| Compound | System | Method | Remark | Thermodynamic charge-state transition energy (+1/0) from the top of the silicon valence band [eV] | E_C − E_t (+1/0, Si) [eV] | Thermodynamic charge-state transition energy (+1/0) measured from the valence band top of amorphous SiO2 [eV] | CTL (+1/0) depth below the a-SiO2 CBM [eV] |
|---|---|---|---|---|---|---|---|
| interstitial H near the SiO2/Si(110) interface | interface 2, 0.0 Å deep in Si, 1 bonded O neighbours when charged +1, 1 bonded Si when charged -1 | hybrid DFT (HSE06) | one site in one model; one charge is only metastable; a charge may be bound only by the small cell; its depth differs with its charge; this method missed its lab check | 1.17 | -0.04 | 4.77 | 2.70 |